crystal & space group & theory & bulk modulus B$_{0}$ [GPa] \\
\hline
ZnBe$_{2}$S$_{3}$ & Imm2 & r2SCAN+rVV10 & 92 \\
Tl8Ru8O27 & P-4m2 & DFT (r2SCAN) & 157 \\